DFT results

Q: What does rev-vdW-DF2 give for WNb2Hf2C5 [R3m, no. 160] ((0001)-plane biaxial strain: +1.6%)?
A: The density of states within about 0.2 eV of the Fermi energy is 0.277 states/eV per atom.